DFT-HSE06 predicts that Be on Ga's site next to Zn on Ga's site in wurtzite GaN [P63mc] (net spin 1 μB at charge -1 and 0 μB at charge -2) (remark: the pair isn't bound at some charges; such values missed their lab check) has a reorganisation energy λ for q = -1, starting at the q = -2 equilibrium geometry of 0.46 eV, a Huang-Rhys parameter for charge state -1, from the relaxed geometry of charge state -2 of 13, an effective phonon energy at charge -1, -1/-2 configuration coordinate of 29 meV, a reorganisation energy λ for q = -2, starting at the q = -1 equilibrium geometry of 0.76 eV, a Huang-Rhys parameter for charge state -2, from the relaxed geometry of charge state -1 of 17 and an effective phonon energy at charge -2, -1/-2 configuration coordinate of 41 meV.